{"formula": "H(ads) on Ru(0001) precovered with acac (C5H7O2) at 2.5 ligands/nm²", "case": "1.59 nm² cell, acac: acetylacetonate", "xc": "rev-vdW-DF2", "closest H(ads)–Ru(surf) contact [angstrom]": 1.91}